{"compound": "initially clean Si(111)-(2×2) adatom–rest-atom surface after adsorption of 7.8 I atoms per nm²", "system": "cell area 1.53 nm²", "method": "r2SCAN+rVV10", "remark": "a rebuilt layer, which a real surface needn't reach; from a provisional projection", "mean ICOHP of the intact Si–Si back bonds before modification, for surface Si bonded to 1 I of the added atoms [eV]": -5.07, "mean ICOHP per intact Si–Si back bond in the modified surface, surface Si carrying 1 added I [eV]": -5.42}
{"compound": "initially bare 4H-SiC(11-20) slab + 29.8 H nm⁻²", "system": "cell area 1.07 nm²", "method": "r2SCAN+rVV10", "remark": "a rebuilt layer, which a real surface needn't reach; from a provisional projection", "ICOHP before modification, averaged over the intact back bonds between Si and lifted surface C bound to 2 added H [eV]": -8.88, "ICOHP_avg of retained C–Si back bonds following the modification step (lifted surface C coordinated by 2 introduced H) [eV]": -6.62}